DFT results

## alpha-Al2O3 (R-3c), Mn on Al's site, charge -1, spin 5/2, about C3 symmetry, nucleus: Al with 6 O at 1.81 to 1.98 Å, 3.63 Å from the atom with the most spin, mean of 3 alike
HSE06 results
remark: the isotropic part lacks core polarization
principal ²⁷Al hyperfine coupling of smallest magnitude: 0.61 MHz
intermediate-magnitude principal component of A(²⁷Al): 0.76 MHz
largest-magnitude principal component of A(²⁷Al): 1.99 MHz

## 2H-AlN, nearest-neighbor Ca(Al)–Hf(Al) pair, charge -1, spin 1/2, about C1 symmetry, nucleus: Al with 4 N at 1.81 to 1.90 Å, 3.29 Å from the atom with the most spin
HSE06 results
remark: the isotropic part lacks core polarization
principal ²⁷Al hyperfine coupling of smallest magnitude: 32.6 MHz
intermediate-magnitude principal component of A(²⁷Al): 32.9 MHz
largest-magnitude principal component of A(²⁷Al): 37.7 MHz